First-principles data

Calculations on B2 VRu (Pm3̄m) with DFT (LDA) yield a DOS within ~0.4 eV of EF of 1.604 states/eV per atom. Calculations on CoNiAgIr (Pmm2) (-1% uniaxial strain along [010]) with SevenNet-l3i5 (machine-learned potential) yield a mean atomic volume of 13.7 Å³ per atom. Calculations on tungsten (W) (P6/mmm) with DFT-HSE06 yield a DOS within ~0.2 eV of EF of 1.168 states/eV per atom and an avg. Fermi velocity vF of 3.232 10⁵ m/s. Calculations on Y2Rh4GaB3C2 (Amm2) with DFT-r2SCAN yield an average Ga nearest-neighbor distance of 1.854 Å. Calculations on GaAl3P3As (Pm) with DFT (LDA) yield an E_form of -0.54 eV atom⁻¹. With DFT-HSE06, we obtain for ZnCdSn₂P₃Sb (P1) an E_form of -0.15 eV atom⁻¹. Calculations on PtSeTe (C2/m) (+0.75% shear strain between [010] and [001]) with HSE06+D3(BJ) yield a DOS within ~0.2 eV of EF of 0.269 states/eV per atom, an E_strained − E_unstrained of 0.266 meV per atom and a shearing stress (τ) of 0.529 GPa. Calculations on FrAgCu₂Se₂ (C2/m) (+1% biaxial strain in the (010) plane) with DFT-r2SCAN yield a static εr of 6.6.